DFT results

Al6InP7 (R3m, no. 160) was studied in TASK, where its me* equals 0.33 mₑ.